Simulation summary

intermetallic MgLaRu (P-62m), (10-10) slab, 6.3 Å film
functional: hybrid DFT (HSE06)
remark: doubtful: it includes the strain energy of another functional's geometry
surface energy: 0.8 J/m²

lanthanum rhodium germanide LaRhGe (P6₃/mmc), (11-20) slab, 8.5 Å film
functional: optB88-vdW
remark: doubtful: it includes the strain energy of another functional's geometry
surface energy: 1.3 J/m²

rubidium thallium gold iodide RbTlAu₂I₄ (I222), (001) slab, 4.3 Å film
functional: optB88-vdW
remark: doubtful: it includes the strain energy of another functional's geometry
surface energy: 0.2 J/m²

Cd2HgO3 (R-3m), (11-20) surface, 5.1 Å film
functional: hybrid DFT (HSE06)
surface energy: 0.6 J/m²

FeCo2Al8 (Immm), (001) surface, 5.3 Å film
functional: DFT (r2SCAN)
remark: not the ground state; doubtful: it includes the strain energy of another functional's geometry
surface energy: 2.0 J/m²

cesium iridium oxide Cs₄IrO₄ (C2/m), (010) slab, 6.7 Å film
functional: DFT (r2SCAN)
surface energy: 0.4 J/m²

CsMgInAs2 (C2/m), (010) surface, 8.8 Å film
functional: DFT (r2SCAN)
surface energy: 0.5 J/m²

HgRb₂GeSe₄ (I-42m), (001) slab, 6.9 Å film
functional: hybrid DFT (HSE06)
remark: doubtful: it includes the strain energy of another functional's geometry
surface energy: 0.5 J/m²